{"formula": "adsorbed layer of Cl atoms on Mo(110)", "case": "periodic surface cell of 1.12 square nanometres", "xc": "RPBE//rev-vdW-DF2", "remark": "at best metastable in rev-vdW-DF2; a forced packing, past saturation", "mean formation energy per adsorbate at 14.3 per nm², against Cl2(g) [eV]": -1.07}